First-principles data

Cu2Au2In5Sn3 (Fmm2) | BEEF-vdW (remark: doubtful: it includes the strain energy of another functional's geometry) | ΔE_mix vs. I-42m Au4In5Sn3 and I-42m Cu4In5Sn3: 5.859 meV per atom